revTPSS run on Ti8VMo (P4/m), 1 + 1 superlattice finished: density of states within about 0.4 eV of the Fermi level = 1.743 states/eV per atom